[LAK] La2Au4AgAl (R-3m), on the lattice of La2Au4AgPb: density of states within about 0.2 eV of the Fermi energy = 0.517 states/eV per atom
[DFT (PBE)] Fe3Co2Ni (Cmmm): density of states within about 0.2 eV of the Fermi energy = 0.990 states/eV per atom, spin polarization near the Fermi level = -72.41 %, max. atomic spin moment m_s = 2.738 Bohr magnetons
[RPBE] monoclinic lead nickel cobalt oxide (PbNiCo2O4) (P2/m, monoclinic): density of states within about 0.2 eV of the Fermi energy = 0.320 states/eV per atom
[SCAN] cubic BaLaFeTiO6 (F-43m, cubic) (remark: doubtful: the run may have ended in a false, metastable or unconverged electronic or spin state): density of states within about 0.2 eV of the Fermi energy = 0.674 states/eV per atom, spin polarization near the Fermi level = -44.37 %, max. atomic spin moment m_s = 1.936 Bohr magnetons
[LDA (VWN)] rocksalt yttrium monoselenide, P = 4 GPa: density of states within about 0.2 eV of the Fermi energy = 0.469 states/eV per atom, average v_F = 8.853 10⁵ m/s
[DFT (PBEsol)] hexagonal Ta2W3CN4 (P-6m2, hexagonal), (11-20)-plane biaxial strain: -1%: density of states within about 0.2 eV of the Fermi energy = 0.415 states/eV per atom, E_strained − E_unstrained = 5.308 meV/atom, average in-plane normal stress (+ tensile, − compressive) = -8.062 GPa
[revPBE] tetragonal GeScInSe4 (I-4m2, tetragonal), +3% biaxial strain in (001), no Poisson relaxation (remark: doubtful): density of states within about 0.2 eV of the Fermi energy = 0.304 states/eV per atom
[WC] monoclinic titanium tungsten molybdenum silicide (Ti2WMoSi4) (Pm, monoclinic), (001)-plane biaxial strain: +1%: density of states within about 0.2 eV of the Fermi energy = 0.498 states/eV per atom